Computed values

Calculations on oxygen interstitial at the 90-degree C-core basal-plane Shockley partial in hexagonal CSi (space group P6_3mc, No. 186) (4H polytype, Burgers vector 1/3⟨1-100⟩, line along ⟨11-20⟩, glide plane (0001), core structure: glide set, with the double-period reconstruction, one defect per 12.3 Å of line) with DFT (r2SCAN) (remark: this method missed its lab check in Si; the core shifts or is rebuilt, so it depends on the defects' spacing) yield a binding energy to the dislocation (positive if they attract, Fermi level 0.48 eV above the valence band) of 5.33 eV and a binding energy to the dislocation (positive if they attract, Fermi level 2.4 eV above the valence band) of 3.08 eV.